Computed values

Compound & Symmetry & Method & Remark & Result \\
\hline
rhombohedral In$_2$GaAl$_2$As$_5$ & R3m, #160 & PET-OMAD-S (machine-learned potential) & - & lowest Γ-point phonon frequency excluding acoustic modes (imaginary reported as negative) 33.52 cm⁻¹ \\
monoclinic TiSnSe$_4$ & C2/m, #12 & DFT-LDA & - & lowest Γ-point phonon frequency excluding acoustic modes (imaginary reported as negative) 46.25 cm⁻¹ \\
tetragonal HfZr$_2$CN$_2$ & I4mm, #107 & SevenNet-l3i5 (machine-learned potential) & - & lowest Γ-point phonon frequency excluding acoustic modes (imaginary reported as negative) 117.2 cm⁻¹ \\
orthorhombic Ni$_2$InSb & Pmn2$_1$, #31 & PET-OMat-S (machine-learned potential) & - & lowest Γ-point phonon frequency excluding acoustic modes (imaginary reported as negative) 76.98 cm⁻¹ \\
trigonal WMoN$_2$ & P$\bar{3}$m1, #164 & PET-OMAD-S (machine-learned potential) & - & lowest Γ-point phonon frequency excluding acoustic modes (imaginary reported as negative) 153.3 cm⁻¹ \\
tetragonal AlSnN$_2$Br & I$\bar{4}$m2, #119 & PET-OMAD-S (machine-learned potential) & - & lowest Γ-point phonon frequency excluding acoustic modes (imaginary reported as negative) 85.03 cm⁻¹ \\
rhombohedral CsNaF$_2$ & R$\bar{3}$m, #166 & DFT (PBEsol) & - & lowest Γ-point phonon frequency excluding acoustic modes (imaginary reported as negative) 88.22 cm⁻¹ \\
rhombohedral HgZn$_4$Se$_3$Te$_2$ & R3m, #160 & Stillinger-Weber (force field) & - & lowest Γ-point phonon frequency excluding acoustic modes (imaginary reported as negative) 30.70 cm⁻¹ \\
PdAgCuIn & P3m1 & DFT (PBE) & - & lowest Γ-point phonon frequency excluding acoustic modes (imaginary reported as negative) 62.77 cm⁻¹ \\
Ga3Al2P3As2 & Imm2 & DFT (PBEsol) & - & lowest Γ-point phonon frequency excluding acoustic modes (imaginary reported as negative) 61.19 cm⁻¹ \\
Hf2ZrS6 & C2/m & PBE+D3(BJ) & - & lowest Γ-point phonon frequency excluding acoustic modes (imaginary reported as negative) 56.28 cm⁻¹ \\
CoPtNi & P4/nmm & EAM (force field) & - & lowest Γ-point phonon frequency excluding acoustic modes (imaginary reported as negative) 64.02 cm⁻¹ \\
SnSiO4 & C2221 & MACE-MPA-0+D3(BJ) (machine-learned potential) & - & lowest Γ-point phonon frequency excluding acoustic modes (imaginary reported as negative) 66.63 cm⁻¹ \\
trigonal HfTi$_2$N$_3$ & P$\bar{3}$m1, #164 & PET-OMat-S (machine-learned potential) & - & lowest Γ-point phonon frequency excluding acoustic modes (imaginary reported as negative) 127.2 cm⁻¹ \\
monoclinic Ni$_2$GeSi & P2$_1$/m, #11 & PET-OMat-S (machine-learned potential) & - & lowest Γ-point phonon frequency excluding acoustic modes (imaginary reported as negative) 120.5 cm⁻¹ \\
monoclinic Pt$_2$GeSi & P2$_1$/m, #11 & PET-OMAD-S (machine-learned potential) & - & lowest Γ-point phonon frequency excluding acoustic modes (imaginary reported as negative) 30.48 cm⁻¹ \\
trigonal HfZr$_2$N$_3$ & P$\bar{3}$m1, #164 & PET-OMat-S (machine-learned potential) & - & lowest Γ-point phonon frequency excluding acoustic modes (imaginary reported as negative) 111.5 cm⁻¹ \\
monoclinic Sc$_2$TiSiO$_7$ & Cm, #8 & rigid-ion Morse (force field) & - & lowest Γ-point phonon frequency excluding acoustic modes (imaginary reported as negative) 32.49 cm⁻¹ \\
orthorhombic MgFeF$_4$ & Cmmm, #65 & DFT (PBEsol) & doubtful & lowest Γ-point phonon frequency excluding acoustic modes (imaginary reported as negative) -74.82 cm⁻¹ \\
rhombohedral MgCdZn$_3$S$_5$ & R3m, #160 & DFT (PBEsol) & - & lowest Γ-point phonon frequency excluding acoustic modes (imaginary reported as negative) 35.12 cm⁻¹ \\
tetragonal MoGeSi & I4mm, #107 & DFT (PBEsol) & - & lowest Γ-point phonon frequency excluding acoustic modes (imaginary reported as negative) 201.1 cm⁻¹ \\
orthorhombic Fe$_3$CoNi$_2$ & Pmmm, #47 & MEAM (force field) & doubtful: it relaxed to a cell whose proportions differ from the given one's by over 8% & lowest Γ-point phonon frequency excluding acoustic modes (imaginary reported as negative) -35.85 cm⁻¹ \\
tetragonal ScVMnCo & P4mm, #99 & MACE-MPA-0 (machine-learned potential) & - & lowest Γ-point phonon frequency excluding acoustic modes (imaginary reported as negative) 94.29 cm⁻¹ \\
rhombohedral CdHgSTe & R3m, #160 & MACE-MPA-0 (machine-learned potential) & - & lowest Γ-point phonon frequency excluding acoustic modes (imaginary reported as negative) 22.96 cm⁻¹ \\
trigonal InGaAlAs$_3$ & P3m1, #156 & DFT (PBE) & - & lowest Γ-point phonon frequency excluding acoustic modes (imaginary reported as negative) 45.88 cm⁻¹ \\
orthorhombic AlNbO$_4$ & Pnc2, #30 & MACE-MPA-0+D3(BJ) (machine-learned potential) & - & lowest Γ-point phonon frequency excluding acoustic modes (imaginary reported as negative) 132.2 cm⁻¹ \\
orthorhombic IrPdGe$_2$ & Pmc2$_1$, #26 & PET-OMat-S (machine-learned potential) & - & lowest Γ-point phonon frequency excluding acoustic modes (imaginary reported as negative) 78.11 cm⁻¹ \\
monoclinic ZnSiO$_3$ & C2/m, #12 & DFT (PBE) & - & lowest Γ-point phonon frequency excluding acoustic modes (imaginary reported as negative) 104.6 cm⁻¹; average high-frequency dielectric constant 3.751 \\
Mg2Cd2HgS5 & R3m & PET-MAD-S 1.6 (machine-learned potential) & - & lowest Γ-point phonon frequency excluding acoustic modes (imaginary reported as negative) 23.89 cm⁻¹ \\
monoclinic PtCu$_5$ & C2/m, #12 & MACE-MPA-0 (machine-learned potential) & - & lowest Γ-point phonon frequency excluding acoustic modes (imaginary reported as negative) 87.16 cm⁻¹ \\
trigonal PtCuSn$_2$ & P$\bar{3}$m1, #164 & PET-OMAD-S (machine-learned potential) & - & lowest Γ-point phonon frequency excluding acoustic modes (imaginary reported as negative) 101.3 cm⁻¹ \\
orthorhombic Rh$_2$GeSi & Pmn2$_1$, #31 & PET-OMat-S (machine-learned potential) & - & lowest Γ-point phonon frequency excluding acoustic modes (imaginary reported as negative) 109.7 cm⁻¹ \\